Formula & Symmetry & Functional & Computed band gap [eV] \\
\hline
KTl2Np3S8 & R3m & DFT-HSE06 & 0.00 \\
Ni3Se4O10Cl2 & C2/m & DFT-HSE06 & 4.54 \\